| Crystal | Symmetry | Functional | Result |
|---|---|---|---|
| CuPbO2Br | Cmcm, No. 63 | r²SCANh | theoretical least direct gap 1.62 eV; density 6.67 g/cm³ |
| TaO(AsO4) | P4/n | DFT-PBE | net moment 0.0 μB per atom |
| Cd6SrBaRb | Imm2, No. 44 | DFT-r2SCAN | volume 31 Å³ per atom |
| LiCaAs | Pnma | DFT-r2SCAN | density 3.30 g/cm³; cohesive energy 3.41 eV/atom |